Computed values

shorted HfO₂ FeCAP (Pca21 phase, (001) orientation) with RhAl(110) on both sides, 8 cation planes thick, CsCl-type RhAl strained to fit the film, abrupt single-domain model, polarization counted from cubic fluorite, polarized from bottom to top, with one O moved from the film's outermost layer into the electrode at the top interface, one per 79 Å², neutral cell; r²SCAN+rVV10 (remark: not checked against measurements; an electrode reconstructed); distance from the moved O to the nearest Al (after relaxation) 1.78 Å